Task: estimate the r2SCAN result for AuTa on amorphous ZrO2 (remark: a learned potential made the glass; this method failed a lab check: effective work function on HfO₂).
Answer: eWF 4.131 eV

Task: estimate the r2SCAN result for the crystalline Zr$_3$MoN$_4$/a-ZrO$_2$ interface, interfacial oxygen 7 nm⁻² (remark: a learned potential made the glass; this method failed its lab check).
Answer: eWF 4.474 eV

Task: estimate the r2SCAN result for the largely disordered Ba$_3$Nb/a-Al$_2$O$_3$ interface, interfacial oxygen 4.5 nm⁻² (remark: a learned potential made the glass; this method failed its lab check).
Answer: eWF 2.732 eV

Q: What does r2SCAN give for the crystalline Sc$_3$Hf/a-HfO$_2$ interface, interfacial oxygen 7 nm⁻² (remark: a learned potential made the glass; this method failed its lab check)?
A: The eWF is 3.427 eV.

Q: What does r2SCAN give for crystalline MoWN2 on amorphous Al2O3 with 2 O/nm² between them (remark: a learned potential made the glass; this method failed its lab check)?
A: The eWF is 4.450 eV.

Q: What does r2SCAN give for crystalline HfAlC2 on amorphous HfO2 with 4.5 O/nm² between them (remark: a learned potential made the glass; this method failed its lab check)?
A: The eWF is 3.645 eV.

Task: estimate the r2SCAN result for the crystalline Hf$_3$NbN$_4$/a-HfSiO$_4$ interface (remark: a learned potential made the glass; this method failed its lab check).
Answer: eWF 4.855 eV

Task: estimate the r2SCAN result for the NbSb/a-ZrO$_2$ interface (remark: a learned potential made the glass; this method failed a lab check: effective work function on HfO₂).
Answer: eWF 4.366 eV

Q: What does r2SCAN give for TaV on amorphous HfSiO4 (remark: a learned potential made the glass; this method failed a lab check: effective work function on HfO₂)?
A: The eWF is 4.219 eV.

Q: What does r2SCAN give for the crystalline V/a-HfO$_2$ interface (remark: a learned potential made the glass; this method failed its lab check)?
A: The eWF is 3.795 eV.

Task: estimate the r2SCAN result for the Hf$_3$Al/a-HfO$_2$ interface (remark: a learned potential made the glass; this method failed a lab check: effective work function on HfO₂).
Answer: eWF 3.527 eV

Q: What does r2SCAN give for the largely disordered TiZr/a-HfO$_2$ interface, interfacial oxygen 4.5 nm⁻² (remark: a learned potential made the glass; this method failed its lab check)?
A: The eWF is 3.608 eV.

Task: estimate the r2SCAN result for Mg3Ti on amorphous HfSiO4 (remark: a learned potential made the glass; this method failed a lab check: effective work function on HfO₂).
Answer: eWF 3.736 eV

Q: What does r2SCAN give for the crystalline Ru/a-HfO$_2$ interface, interfacial oxygen 4.5 nm⁻² (remark: a learned potential made the glass; this method failed its lab check)?
A: The eWF is 4.968 eV.

Q: What does r2SCAN give for the largely disordered Lu$_3$Ta/a-HfO$_2$ interface, interfacial oxygen 2 nm⁻² (remark: a learned potential made the glass; this method failed its lab check)?
A: The eWF is 3.505 eV.

Task: estimate the r2SCAN result for NiTl on amorphous HfSiO4 (remark: a learned potential made the glass; this method failed a lab check: effective work function on HfO₂).
Answer: eWF 4.054 eV

Q: What does r2SCAN give for the crystalline W/a-HfSiO$_4$ interface, interfacial oxygen 4.5 nm⁻² (remark: a learned potential made the glass; this method failed its lab check)?
A: The eWF is 4.537 eV.

Q: What does r2SCAN give for the crystalline HfNbC$_2$/a-HfO$_2$ interface, interfacial oxygen 2 nm⁻² (remark: a learned potential made the glass; this method failed its lab check)?
A: The eWF is 5.103 eV.

Task: estimate the r2SCAN result for the crystalline Cu$_3$Ru/a-Al$_2$O$_3$ interface, interfacial oxygen 4.5 nm⁻² (remark: a learned potential made the glass; this method failed its lab check).
Answer: eWF 5.693 eV

Q: What does r2SCAN give for the crystalline MoAlN$_2$/a-HfO$_2$ interface (remark: a learned potential made the glass; this method failed its lab check)?
A: The eWF is 3.743 eV.

Q: What does r2SCAN give for the crystalline ScZrC$_2$/a-ZrO$_2$ interface, interfacial oxygen 7 nm⁻² (remark: a learned potential made the glass; this method failed its lab check)?
A: The eWF is 4.649 eV.

Task: estimate the r2SCAN result for the Pd$_3$Os/a-HfO$_2$ interface (remark: a learned potential made the glass; this method failed a lab check: effective work function on HfO₂).
Answer: eWF 4.782 eV

Task: estimate the r2SCAN result for the crystalline TaV/a-ZrO$_2$ interface (remark: a learned potential made the glass; this method failed its lab check).
Answer: eWF 3.754 eV

Task: estimate the r2SCAN result for the crystalline Zr$_3$AlN$_4$/a-Al$_2$O$_3$ interface (remark: a learned potential made the glass; this method failed its lab check).
Answer: eWF 5.126 eV